Compound  Symmetry  System  Functional  Film RI at 365 nm  Imaginary refractive index k of the film at 365 nm
LaIr₃B₂  P6/mmm  gap: HSE06, wavelength: 365, period: 100, width: 30, height: 150  r2SCAN, with independent particles  3.14  2.61
antiperovskite Mg₃BiN  -  gap: G0W0, wavelength: 365, period: 100, width: 30, height: 150  r2SCAN with the gap of G0W0@r2SCAN, with independent particles  4.42  1.70
Y₃Ta₃OsIr₄PtSb₆  Pmm2  gap: G0W0, wavelength: 365, period: 100, width: 30, height: 150  r2SCAN with the gap of G0W0@r2SCAN, with independent particles  3.68  2.52
CaBeAlSiAs  P3m1  gap: own, wavelength: 365, period: 100, width: 30, height: 150  r2SCAN, with independent particles  4.26  2.17
TlPb₂LaSnSe₄S  R3m  gap: HSE06, wavelength: 365, period: 100, width: 30, height: 100  r2SCAN with the gap of HSE06, with independent particles  4.02  2.55
IrVO4  I41md  gap: HSE06, wavelength: 365, period: 100, width: 30, height: 150  r2SCAN+U, with independent particles  2.47  1.03
NiO₂  C2/m  gap: G0W0, wavelength: 365, period: 100, width: 30, height: 150  r2SCAN with the gap of G0W0@r2SCAN, with independent particles  3.07  2.70
Ni3MnO7  P-1  gap: HSE06, wavelength: 365, period: 100, width: 30, height: 150  r2SCAN, with independent particles  2.49  1.95
NbP₂  C2/m  gap: HSE06, wavelength: 365, period: 100, width: 30, height: 150  PBEsol, with independent particles  4.16  2.50
Ca12Al8Sb15As  Pm  gap: own, wavelength: 365, period: 100, width: 30, height: 150  r2SCAN with the gap of VASP's r2SCAN, with independent particles  3.71  2.67
half-Heusler LiCdSb  -  gap: HSE06, wavelength: 365, period: 100, width: 30, height: 150  r2SCAN with the gap of HSE06, with independent particles  3.90  1.86
SrCaMg₄BiSb₃  P3m1  gap: G0W0, wavelength: 365, period: 100, width: 30, height: 150  r2SCAN with the gap of G0W0@r2SCAN, with independent particles  4.54  1.51
Y₂Os₃In  R3̄m  gap: HSE06, wavelength: 365, period: 100, width: 30, height: 150  r2SCAN, with independent particles  2.73  2.64
ScTaIr₂Sb₂  I4̄2d  gap: G0W0, wavelength: 365, period: 100, width: 30, height: 150  r2SCAN with the gap of G0W0@r2SCAN, with independent particles  4.19  2.96
Sc₄NbV₃Ir₈Sb₈  P4̄  gap: G0W0, wavelength: 365, period: 100, width: 30, height: 150  r2SCAN with the gap of G0W0@r2SCAN, with independent particles  3.59  2.39
Sr₈Zr₂Ta₁₉Fe₁₄Co₂Ir₅Ge₅Sb₁₆S₈  Imm2  gap: HSE06, wavelength: 365, period: 100, width: 30, height: 150  r2SCAN with the gap of HSE06, with independent particles  3.51  2.63
cubic RuTe₂  -  gap: own, wavelength: 365, period: 100, width: 30, height: 150  r2SCAN, with independent particles  4.17  2.80
ScHfIrPtSb₂  R3m  gap: G0W0, wavelength: 365, period: 100, width: 30, height: 150  r2SCAN with the gap of G0W0@r2SCAN, with independent particles  3.62  2.47
Li₄In₇AlGe₄Sb₄  R3m  gap: HSE06, wavelength: 365, period: 100, width: 30, height: 200  r2SCAN+rVV10 with the gap of HSE06, with independent particles  4.05  2.60
Ca₆Pb₂ON  Fm3̄m  gap: HSE06, wavelength: 365, period: 100, width: 30, height: 150  r2SCAN, with independent particles  3.24  1.40
CaCoRh₂O₅  Cmcm  gap: own, wavelength: 365, period: 100, width: 30, height: 150  r2SCAN+U, with independent particles  2.85  1.29
TaV₂Si₆  C222  gap: HSE06, wavelength: 365, period: 100, width: 30, height: 150  r2SCAN, with independent particles  3.98  2.13
Ga₂BiSb₂  P3m1  gap: HSE06, wavelength: 365, period: 100, width: 30, height: 150  r2SCAN, with independent particles  3.34  2.81
Re3CoOs  Amm2  gap: HSE06, wavelength: 365, period: 100, width: 30, height: 150  r2SCAN, with independent particles  3.83  3.71
ScHf₄Ir₃Pt₂Sn₂Bi₂Te  Imm2  gap: HSE06, wavelength: 365, period: 100, width: 30, height: 135  r2SCAN with the gap of HSE06, with independent particles  4.05  2.51
Zr₂Rh₂GeTe  P4̄m2  gap: HSE06, wavelength: 365, period: 100, width: 30, height: 150  PBEsol with the gap of HSE06, with independent particles  3.91  3.13